| Compound | Space group | Method | Bulk modulus K [GPa] |
|---|---|---|---|
| Hf3Sn5S12 | R-3m | r2SCAN+rVV10 | 41 |
| monoclinic SrCaLuInTe4 | #10 | DFT-r2SCAN | 36 |